First-principles data

With WC, we obtain for α-Ga2O3 [R-3c, #167] (remark: doubtful: the pseudopotential, basis or grid may have caused an error) an E − E(C2/m) of -12.00 meV per atom.